DFT-r2SCAN predicts that diffusion of the Zr_Ta-V_Ta complex in body-centered cubic Ta (path: the lowest for long-range travel) (remark: the same calculation in PBEsol missed its lab check) has a minimum eigenvalue of ΔPij = Pij(saddle) − ⟨Pij(ground state)⟩, averaged over orientations, P being the elastic dipole tensor (positive for expansion) of -0.7 eV, an intermediate principal component of the activation elastic dipole, saddle point minus orientation-averaged ground state (positive if it expands the crystal) of 0.4 eV and a largest principal value of the saddle-point elastic dipole tensor relative to the orientationally averaged ground-state dipole tensor (positive for lattice expansion) of 2.4 eV. DFT-PBEsol gives diffusion of the Cl_O-V_O complex in alpha-BeO (path: the lowest for long-range travel within one plane, charge +3) (remark: the pair may not be bound; a rival form or path lies close; not checked against measurements) a minimum eigenvalue of ΔPij = Pij(saddle) − ⟨Pij(ground state)⟩, averaged over orientations, P being the elastic dipole tensor (positive for expansion) of -2.0 eV, an intermediate principal component of the activation elastic dipole, saddle point minus orientation-averaged ground state (positive if it expands the crystal) of 0.2 eV and a largest principal value of the saddle-point elastic dipole tensor relative to the orientationally averaged ground-state dipole tensor (positive for lattice expansion) of 11.3 eV.